Calculated properties

3-atom cobalt cluster on the α-cristobalite SiO₂(101) surface functionalized with 4.9 NH₂ groups per nm², most stable cluster geometry obtained, surface reaction not included | PBEsol (remark: the same calculation in r2SCAN+rVV10 missed its lab check; may include a change of the surface itself; rests on an intact structure that is metastable against reacting with the surface; the surface is metastable, as it has a lower form) | dissociation energy for loss of one atom as an isolated adatom 1.19 eV